First-principles data

SrRuIrSi2 (space group I-4m2), (100) surface, 12.5 Å film | DFT-r2SCAN | ⟨dNN⟩ 2.524 Å | film thickness measured between the outermost atomic centers 10.94 Å | min. internuclear distance 2.320 Å